Computed values

tetragonal ordered In₀.₅Al₀.₅P (space group P4̄m2), Na substitutional on Al (Na(Al)) by DD-RSH-CAM => nearest-neighbour Na–P distance, charge state -1 2.63 Å, magnitude of the Na displacement from its lattice site for defect charge -1 0.23 Å, nearest-neighbour Na–P distance, charge state -2 2.61 Å, magnitude of the Na displacement from its lattice site for defect charge -2 0.03 Å